DFT results

Within PET-MAD-S 1.6 (machine-learned potential), TiTa<sub>2</sub>Si<sub>6</sub> (C222, #21) is found to have a volume of 14.1 Å³ per atom.